Q: What does r2SCAN+rVV10 give for CsAgHg$_{2}$Cl$_{6}$ (cesium silver mercury chloride) (space group C2/c, No. 15)?
A: The E above hull is 38 meV atom⁻¹, the cohesive energy (E$_{coh}$) is 2.44 eV per atom, the density is 4.74 g/cm3 and the formation enthalpy with spin-orbit coupling is -1.101 eV per atom.

Q: What does r2SCAN+U give for iron(II,III) oxide (space group Imma, No. 74)?
A: The saturation magnetic polarisation J$_{s}$ is 0.62 T.
As measured, Fe3O4 (inverse spinel, Fd-3m) has a saturation magnetisation of 0.603 T (saturation).

Task: estimate the r2SCAN with spin–orbit coupling result for Sr4Ta2O9 (space group P63/m).
Answer: r2SCAN gap with SOC 4.85 eV
When Sr4Ta2O9 (cubic) is measured, the band gap is 4.81 eV (powder).

Task: estimate the r2SCAN result for Mg9In2Al (space group P4/mmm).
Answer: ħω_p 7.44 eV, rms Fermi velocity ⟨v_F²⟩^(1/2) 11.0 ×10⁵ m/s, resistivity–mean free path product (ρλ) 10.1 ×10⁻¹⁶ Ω m², minimum plasma energy ħω_p 7.10 eV, largest principal plasma frequency 7.61 eV and product of resistivity and electron mean free path along the most favourable axis 9.74 ×10⁻¹⁶ Ω m²

Task: estimate the r2SCAN result for SrCuZn (space group P-6m2).
Answer: g(E$_{F}$) 0.53 per eV per atom

Task: estimate the r2SCAN result for Ba2NdCu2NbO8 (space group P4/mmm).
Answer: electron DOS effective mass 1.7 m0, 300 K effective density of conduction-band states N$_{C}$ 5.7e+19 cm^-3, CB1–CB2 separation within the CBM spin channel 0.00 eV, hole effective mass 0.65 m0, density of states effective mass of holes 3.4 m0 and 300 K effective density of valence-band states N$_{V}$ 1.5e+20 cm^-3

Task: estimate the r2SCAN result for Y3Pd3Ga8 (space group C2/m).
Answer: 4d orbital population per Y atom (occupied states) 2.1, barycentre of the filled part of the Y 4d band referenced to the Fermi energy -2.71 eV, 4d orbital population per Pd atom (occupied states) 9.2, barycentre of the filled part of the Pd 4d band referenced to the Fermi energy -3.70 eV, 4s orbital population per Ga atom (occupied states) 1.0 and barycentre of the filled part of the Ga 4s band referenced to the Fermi energy -6.82 eV

Q: What does r2SCAN shifted to the HSE06 gap give for Li2MgN2H2 (space group Pbcn)?
A: The photon energy hν at the 1 per micron onset of direct absorption is 3.82 eV, the computed absorption edge offset above E$_{g}$ is 0.04 eV, the photon energy hν at the 10 per micron onset of direct absorption is 4.81 eV, the coefficient of direct absorption for 589 nm light is 0.00 per μm and the ideal solar cell efficiency for a 0.5 μm thick absorber with direct absorption only is 0.2 %.